4H-carborundum, O–O complex (O(C)–O(i)), 4H polytype, charge +1, spin 1/2, on the hexagonal site of C, about Cs symmetry, nucleus: C with 4 Si at 1.87 to 1.89 Å, 1.89 Å from the atom with the most spin; PBEsol on HSE06 geometries (remark: this charge is never the stable one); isotropic ¹³C hyperfine coupling constant: 27.0 MHz; dipolar part of the ¹³C hyperfine interaction, (A∥ − A_iso)/2: 5.26 MHz; site spin magnetisation (Voronoi-cell integration): 0.066 electrons